First-principles data

Calculations on a missing O atom in petedunnite (CaZnSi2O6) (No. 15) (site 8f at 0.14 0.25 0.68) with r2SCAN with HSE06 band edges (remark: further charges may be stable) yield a (0/2+) transition level above the valence band of 3.49 eV and a (0/2+) transition level below the conduction band of 2.69 eV.
With DFT-HSE06, we obtain for Li on Al's site in LiAlGe (F-43m) a (1-/0) acceptor level above the valence band of 0.02 eV, a (1-/0) acceptor level below the conduction band of 0.40 eV, a (2-/1-) double acceptor level above the valence band of 0.08 eV and a (2-/1-) double acceptor level below the conduction band of 0.34 eV.
With r2SCAN with HSE06 band edges, we obtain for Sn on In's site in Y3InO6 (R-3) (site 3a at 0 0 0) an unpaired-spin count for q = +1 of 0.00, an unpaired-spin count for q = 0 of 1 and an unpaired-spin count for q = -1 of 0.00.
Calculations on a (001)-oriented BeSnAsP surface (No. 9) (terminated by half a layer of AsP, with BeSn beneath, from the bulk band edges) with DFT-HSE06 yield a VBM depth below vacuum of 5.5 eV.
With r2SCAN with HSE06 band edges, we obtain for Zr replacing Y in YCuOSe (No. 129) an unpaired-spin count for q = +1 of 0.00, an unpaired-spin count for q = 0 of 1 and an unpaired-spin count for q = -1 of 0.00.
With DFT-HSE06, we obtain for As migration by the interstitial mechanism in MgO (rock-salt, charge +3) (remark: this method missed its lab check) a three-dimensional diffusion barrier of 1.91 eV.
With r2SCAN on a learned potential's paths, we obtain for O migration by the interstitial mechanism in hexagonal ZrO (P-62m) (path: the easiest) an activation energy for migration of 3.30 eV.
Calculations on N replacing O in Ca2SnO4 (No. 74) (site 8h at 0 0.04 0.25, in the growth that favours it most) with r2SCAN with HSE06 band edges yield a defect formation energy ΔHD,q (q = 0, EF = EV) of 2.92 eV and a defect formation energy ΔHD,q (q = -1, EF = EV) of 5.22 eV.
With DFT-r2SCAN, we obtain for a (11-20)-oriented Tl3AsO4 surface (No. 173) (Tl-terminated, with TlO beneath, from the bulk band edges) a VBM depth below vacuum of 5.5 eV.
With DFT-r2SCAN, we obtain for a (10-10)-oriented Pt2ZnAl2 surface (No. 164) (PtAl-terminated, with PtAl beneath) a work function of 4.7 eV.
With r2SCAN with HSE06 band edges, we obtain for Ca vacancy in Ba2CaTeO6 (Fm-3m) a full width at half maximum of the emission band at 300 K for electron capture at charge -1 of 0.71 eV.
With r2SCAN+rVV10 with HSE06 band edges, we obtain for Be replacing Al in MgAl2S4 (No. 166) (remark: further charges may be stable) a (1-/0) acceptor level above the valence band of 0.79 eV and a (1-/0) acceptor level below the conduction band of 2.19 eV.